Calculated properties

Compound	Symmetry	Case	Theory	Remark	Result
ZrNiGe (100) surface	Pnma, orthorhombic	film thickness 13.0 Å	HSE06	doubtful: it includes the strain energy of another functional's geometry	surface energy σ 2.39 J m⁻²
HfTi2SiO8	Cmm2, orthorhombic	neutral hafnium on the titanium site (HfTi) (site 1 of 2), supercell size: 48 atoms	HSE06	-	mean radial displacement of the defect's first coordination shell (positive outward) 0.089 angstrom; maximum host-atom displacement Δr_max 0.098 angstrom
Pt2CuIn	I4/mmm	neutral Cu vacancy, 32-atom cell	HSE06	-	DOS within ~0.4 eV of EF 0.251 states/eV per atom
BaSr2Ca4	P3m1, trigonal	neutral strontium on the barium site (SrBa), 28 atoms per supercell, pure elements as reference	r²SCAN	-	E_f -0.07 eV
ThTlTe2Br (110) surface	P2_1/m, monoclinic	film thickness 8.0 Å	r2SCAN+SOC	-	surface energy σ 0.37 J m⁻²
PtNi2Cu3	P-6m2, hexagonal	-	PBEsol	without LO-TO splitting	highest phonon wavenumber at q = 0 (without LO–TO splitting) 285 1/cm
TiP2O6F2	P-3m1, trigonal	2D form, thickness of 3 layers	HSE06+D3	-	average electron effective mass 0.98 mₑ
VPd3	Pm-3m, cubic	molybdenum at the palladium position (Mo_Pd), 1/24 substitution	PBEsol	-	substitutional energy 0.74 eV
SrCa2O3 (10-10) surface	P-3m1, trigonal	film thickness 6.0 Å	sX-LDA	-	E_vac − E_VBM 2.78 eV
AgSn2Sb3	Cc, monoclinic	silicon at the tin position (SiSn) (site 2 of 2), 1/12 substitution	r²SCAN	-	DOS within ~0.4 eV of EF 0.141 states/eV per atom
Cs2RbNa15As6	P31m, trigonal	-	PET-OMAD-S+D3(BJ) (machine-learned potential)	-	V/N 26.9 Å^3/atom
CdSb2	P-3m1, trigonal	phosphorus at the antimony position (PSb), 1/18 substitution	HSE06	-	DOS within ~0.4 eV of EF 0.364 states/eV per atom
Mn2Ga2Sn (0001) surface	P-3m1, trigonal	film thickness 9.9 Å	optPBE-vdW	doubtful	surface energy σ 1.38 J m⁻²
La2FeAlC	P4/mmm, tetragonal	-	HSE06	-	calculated band gap 0.00 eV
InSbS	C2/m, monoclinic	2D form, thickness 1 layer	LDA	-	E_form -0.29 eV atom⁻¹
Mg2Pd5Al	Pbam	(100) surface, 5.4 Å film	vdW-DF2	doubtful: it includes the strain energy of another functional's geometry	surface energy σ 1.12 J m⁻²
CrIr3	Pm-3m	-	PBEsol	-	E_form -0.21 eV atom⁻¹
Ga4Al3As7	R3, rhombohedral	neutral gallium on the arsenic site (GaAs) (next to 2 Al and 2 Ga), supercell size: 56 atoms	r²SCAN	-	mean radial displacement of the defect's first coordination shell (positive outward) -0.007 angstrom; maximum host-atom displacement Δr_max 0.042 angstrom
K2NiF4-type Ca2SiO4 (100) surface	I4/mmm, tetragonal	film thickness 5.3 Å	SG4	-	E_vac − E_VBM 3.78 eV
HfGeO4 (010) surface	Cmmm, orthorhombic	film thickness 6.6 Å	PBEsol	-	conduction band minimum below the vacuum level 5.45 eV
MgTl2SiSe4	I-42m, tetragonal	-	PBEsol	-	C13 18.72 GPa; C33 80.08 GPa; C44 10.72 GPa; Poisson's ratio from the Hill-averaged bulk and shear moduli 0.317; longitudinal sound speed in the polycrystalline material 2.783 km s⁻¹; transverse wave speed cT in a polycrystalline solid 1.440 km s⁻¹
Y3IrPdAgIn3	P3	-	r2SCAN+SOC	-	DOS within ~0.4 eV of EF 0.498 states/eV per atom
V3Cr5C4O4	Cm	-	PBEsol	doubtful	average distance from V to its 6 nearest neighbors 2.071 angstrom
TaAgS2 (10-10) surface	P6_3/mmc, hexagonal	film thickness 8.5 Å	PBEsol	-	vacuum work function 4.33 eV